DFT results

Compound	Symmetry	Theory	Calculated least direct gap [eV]
rhombohedral CoAlO3	R3c, no. 161	r2SCAN+U	2.53
Mg2CdP2	P-3m1	HSE06	1.72
hexagonal Na6LiS3Br	P63mc, no. 186	r2SCAN	3.08
K2COS2·2H2O	C2	HSE06	4.00